[DFT (r2SCAN)] excess W atom in non-crystalline LaAlO3, charge +4, mean over cells' lowest sites (remark: this method missed its lab check; a learned potential made the glass): first-neighbour distance of the W atom = 1.86 Å